amorphous SiO2 with 4.1 OH/nm², band of the bend of OH bonded to Si (mixed with the Si-O stretch of OH bonded to Si; motion of the slab's own bonds; the lower in wavenumber of 2 such; 5 modes per cell) at the reacting site before the step O-H* + HfCl4 → O-HfCl3* + HCl, lateral cell size 1.5 nm² by PBEsol (remark: not checked against measurements; one small patch, and a learned potential made the glass) -> integrated IR absorption intensity per cell, polarised along the surface normal 160 km/mol